First-principles data

Task: estimate the HSE result for the (110) surface plane of Sc4CoNi3 (P4/mmm, No. 123) (4.4 Å film).
Answer: magnetic moment 0.07 μ_B/atom

Q: What does GGA-PBEsol give for the (100) surface plane of Tb2B2C3 (Cmmm, No. 65) (6.6 Å film)?
A: The magnetic moment is 1.73 μ_B/atom.

Task: estimate the HSE result for Fe5Al3 (Cmmm, No. 65).
Answer: magnetic moment 1.57 μ_B/atom

Task: estimate the GGA-PBEsol result for the (100) surface of MnCo5Zn2 (I4/mmm) (4.0 Å film).
Answer: magnetic moment 1.40 μ_B/atom